Calculated properties

monoclinic Pd12Cu5Au in C2/m, no. 12; r2SCAN meta-GGA; zz component of the Au electric-field-gradient tensor in its principal axis system: -4.63 ×10²¹ V/m²; quadrupole asymmetry parameter for gold: 0.32; Au quadrupolar coupling constant CQ (absolute value): 61.2 MHz; highest Au NQR frequency: 31.1 MHz
La5AlSn2 in I4/mcm; r2SCAN meta-GGA; zz component of the Al electric-field-gradient tensor in its principal axis system: -0.17 ×10²¹ V/m²; quadrupole asymmetry parameter for aluminum: 0.00; Al quadrupolar coupling constant CQ (absolute value): 0.614 MHz; highest Al NQR frequency: 0.184 MHz
YTaIr in Imma; r2SCAN meta-GGA; zz component of the Ir electric-field-gradient tensor in its principal axis system: -8.72 ×10²¹ V/m²; quadrupole asymmetry parameter for iridium: 0.53; Ir quadrupolar coupling constant CQ (absolute value): 172 MHz; highest Ir NQR frequency: 89.9 MHz
monoclinic La4IrPt in C2/m, no. 12; r2SCAN meta-GGA; zz component of the Ir electric-field-gradient tensor in its principal axis system: -37.7 ×10²¹ V/m²; quadrupole asymmetry parameter for iridium: 0.75; Ir quadrupolar coupling constant CQ (absolute value): 745 MHz; highest Ir NQR frequency: 406 MHz; zz component of the Pt electric-field-gradient tensor in its principal axis system: 29.0 ×10²¹ V/m²; quadrupole asymmetry parameter for platinum: 0.12
orthorhombic MgIr2Si in Cmcm, no. 63; r2SCAN meta-GGA; zz component of the Ir electric-field-gradient tensor in its principal axis system: 4.24 ×10²¹ V/m²; quadrupole asymmetry parameter for iridium: 0.72
orthorhombic Zr2AuAl in Pmmm, no. 47; r2SCAN meta-GGA; zz component of the Au electric-field-gradient tensor in its principal axis system: -19.0 ×10²¹ V/m²; quadrupole asymmetry parameter for gold: 0.95
TlAgHgS2 in C2/m; r2SCAN+rVV10; zz component of the Hg electric-field-gradient tensor in its principal axis system: 56.3 ×10²¹ V/m²; quadrupole asymmetry parameter for mercury: 0.20
tetragonal Y3Pt2 in P4/mbm, no. 127; r2SCAN meta-GGA; zz component of the Pt electric-field-gradient tensor in its principal axis system: -14.8 ×10²¹ V/m²; quadrupole asymmetry parameter for platinum: 0.55
monoclinic SrAuScSe3 in C2/m, no. 12; r2SCAN meta-GGA; zz component of the Au electric-field-gradient tensor in its principal axis system: 11.2 ×10²¹ V/m²; quadrupole asymmetry parameter for gold: 0.31
orthorhombic NbNi3Au2 in Cmmm, no. 65; r2SCAN meta-GGA; zz component of the Au electric-field-gradient tensor in its principal axis system: -3.22 ×10²¹ V/m²; quadrupole asymmetry parameter for gold: 0.10
ZrPdPt2 in P4/mmm; r2SCAN meta-GGA; zz component of the Pt electric-field-gradient tensor in its principal axis system: -12.6 ×10²¹ V/m²; quadrupole asymmetry parameter for platinum: 0.64
trigonal Hf3AuCN in P-3m1, no. 164; r2SCAN meta-GGA; zz component of the Au electric-field-gradient tensor in its principal axis system: -50.0 ×10²¹ V/m²; quadrupole asymmetry parameter for gold: 0.00; Au quadrupolar coupling constant CQ (absolute value): 661 MHz; highest Au NQR frequency: 330 MHz
CaPdPtGe2 in P4/nmm; r2SCAN meta-GGA; zz component of the Pt electric-field-gradient tensor in its principal axis system: -2.92 ×10²¹ V/m²; quadrupole asymmetry parameter for platinum: 0.00
tetragonal Hg2GeSiP4 in I-4, no. 82; r2SCAN meta-GGA; zz component of the Si electric-field-gradient tensor in its principal axis system: -0.039 ×10²¹ V/m²
hexagonal TiPtZn in P63/mmc, no. 194; r2SCAN meta-GGA; zz component of the Pt electric-field-gradient tensor in its principal axis system: 23.3 ×10²¹ V/m²; quadrupole asymmetry parameter for platinum: 0.00
triclinic OsCl4F2 in P-1, no. 2; r2SCAN+rVV10; zz component of the Os electric-field-gradient tensor in its principal axis system: 4.37 ×10²¹ V/m²; quadrupole asymmetry parameter for osmium: 0.35; Os quadrupolar coupling constant CQ (absolute value): 90.8 MHz; highest Os NQR frequency: 46.3 MHz